compound & symmetry & system & method & γ_surf [J/m2] \\
\hline
tetragonal La8Ge5Se & I-4 & (121)-oriented surface & r²SCAN & 0.9 \\